DFT results

Compound	Space group	Case	Theory	Remark	Result
amorphous indium zinc oxide with an atomic In:Zn ratio of 1:1	-	Zn atom (bonded to 4 O; 3.68 Å from the defect) at an O vacancy (charge 0; the missing O was bonded to 1 In and 2 Zn; nearest metals Zn at 1.4 Å, Zn at 1.7 Å, In at 1.9 Å, Zn at 3.4 Å and Zn at 3.5 Å)	LAK on r²SCAN geometries	such values missed their lab check; a learned potential made the glass; the sign means little, as η is near 1	⁶⁷Zn quadrupolar coupling constant C_Q 21.8 MHz
wurtzite GaN with Li on 2.08% of the cation sites and Si on 4.17% of the cation sites	-	stress-free, one quasi-random Ga45Si2LiN48 cell, uniform polarization reversal through the layered hexagonal structure	PBEsol	the same calculation in r2SCAN+rVV10 missed its lab check; real films switch at far lower fields	ideal coercive field from the steepest point of the switching energy profile, forward 39.1 MV/cm; intrinsic coercive field from the maximum slope of the switching path, backward 39.3 MV/cm
cluster of 2 cobalt atoms on the (100) face of silicon (2×1 reconstruction), with one OH and one H coadsorbed on every dimer and all OH lined up on one side of the row	-	most stable isomer identified, with any surface reaction	r²SCAN+rVV10	this method missed its lab check; an atom lies within the surface; it reacts with the surface, and a lower structure may well be missing; the reference is hcp Co, though this method puts fcc lower	formation energy per atom with respect to bulk metal 1.44 eV
hydroxylated (0001) surface of α-Al$_2$O$_3$ with a bridging OH density of 15.3 nm⁻²	-	C atom (in a molecule with no bond to the surface; bonded to 3 H and C; one of 2 alike) of intact adsorbed Ru(EtCp)2, θ = 0.73 nm⁻²	r²SCAN+rVV10	-	C-H bond distance 1.09 Å; bond distance R(C–C) 1.52 Å; height above the topmost non-hydrogen atom of the adsorbate-free surface 3.1 Å
zinc-blende AsGa	F-43m	Ga$_{\mathrm{As}}$ defect, total magnetic moment 0 μB for q = 0 and 1 μB for q = -1	HSE06	the spin is unsure; from an extrapolated curve; such barriers missed their lab check, and real ones can be far lower	electron capture barrier E$_b$ (classical, CCD, initial charge state q = 0) 0.07 eV
wurtzite AlN	-	Re$_{\mathrm{Al}}$ defect, total magnetic moment 2 μB for q = +2 and 1 μB for q = +1	r2SCAN	such values missed their lab check	full width at half maximum of the emission band at 0 K for electron capture at charge +2 0.44 eV; photoluminescence linewidth at 0 K for recombination of a valence-band hole with the defect in charge state +1 0.45 eV
amorphous In-Ga-Zn oxide (In:Ga:Zn = 2:1:2)	-	O atom (bonded to 1 In, 1 Ga and 2 Zn at 1.91 to 2.19 Å), defect-free, quenched sample 6	HSE06 on r²SCAN geometries	such values missed their lab check; a learned potential made the glass	oxygen-17 quadrupolar coupling C_Q 2.06 MHz
baddeleyite-type HfO$_2$	-	F$_{\mathrm{i}}$-Nb$_{\mathrm{Hf}}$ associate, charge -2, spin 1, about C1 symmetry, nucleus: O with 2 Hf at 2.00 to 2.01 Å and 1 Nb at 2.09 Å, 2.09 Å from the atom with the most spin	DD-PBE0 on HSE06 geometries	-	isotropic hyperfine parameter a for ¹⁷O 3.23 MHz; anisotropic ¹⁷O hyperfine coupling constant b (A∥ = a + 2b) 1.37 MHz; Voronoi spin population of the atom 0.066 electrons